DFT results

Calculations on F2 adsorbed on bare GaN(10-10) (coverage 1.01 per nm², reacted: split into 2 × F (on Ga), 1 F-F bond opened) with r2SCAN+rVV10 yield a nonlocal dispersion term of the adsorption energy of -0.08 eV. Calculations on O3 on GaAs(110) with every top Ga capped by one OH and every top As capped by one H (molecular adsorption, coverage 0.74 nm⁻²) with r2SCAN+rVV10 (remark: the surface is metastable, as it has a lower form; at best metastable, as a reacted form is lower in r2SCAN+rVV10; a bond of the surface opens) yield a shortest bond from adsorbate O to surface Ga of 1.91 Å, a shortest bond from adsorbate O to surface As of 1.80 Å and a largest change in O-O bond length on adsorption of 0.309 Å.